Simulation summary

Task: estimate the r²SCAN result for Tb2Au2In (P4/mbm).
Answer: Tb-5d N(EF) per eV per Tb atom 0.91, Au-5d N(EF) per eV per Au atom 0.072, In-5s N(EF) per eV per In atom 0.040 and In-5p N(EF) per eV per In atom 0.50

Q: What does r²SCAN give for KCl2F8 (I422)?
A: The mean Bader basin volume V_Bader of K is 19.9 Å3, the mean Bader basin volume V_Bader of Cl is 13.2 Å3 and the mean Bader basin volume V_Bader of F is 16.1 Å3.